Computed values

r2SCAN+rVV10 gives a free-standing (110) slab of tetragonal (P42/nmc) HfO₂ with 12 cation layers (Miller indices referred to a 3.6 × 3.6 × 5.2 Å cell, clean surface) (remark: not checked against measurements; it may have no barrier to the lower form; only metastable) a mean bond length of O bound to 4 cations (at the surface) of 2.23 Å and a mean Bader charge of O bound to 4 cations (at the surface) of -1.35 e.